Simulation summary

cesium selenide, (010)-oriented film, ~10 Å thick
functional: HSE
ionization potential: 3.10 eV

CrSeI in Pmmn, no. 59, ultrathin sheet, 2-layer-thick film
functional: r²SCAN+rVV10
magnetic moment: 1.00 μB/atom